| Compound | Space group | Case | Functional | Remark | Result |
|---|---|---|---|---|---|
| AgPd | I4<sub>1</sub>/amd | - | TM | doubtful | average electron speed at the Fermi level 4.895 10⁵ m/s |
| Sn<sub>2</sub>AsS | R-3m | - | r2SCAN | doubtful | average electron speed at the Fermi level 7.005 10⁵ m/s |
| B2 FeSi | - | +2% biaxial strain in the (001) plane | PBEsol | doubtful | average electron speed at the Fermi level 1.700 10⁵ m/s |
| 1T-SiTe<sub>2</sub> | P-3m1 | +2% uniaxial strain along [11-20], other dimensions held | r²SCAN+D3(BJ) | - | average electron speed at the Fermi level 4.750 10⁵ m/s; E<sub>strained</sub> − E<sub>unstrained</sub> 2.792 meV per atom; uniaxial stress (tension positive) 1.595 GPa |